Simulation summary

GeTe2 (I-42d)
functional: r2SCAN+rVV10
G: 10 GPa
Young's modulus E: 24 GPa

Mg2TiPt3 (P4/mmm)
functional: DFT (r2SCAN)
G: 69.4 GPa
Young's modulus E: 180 GPa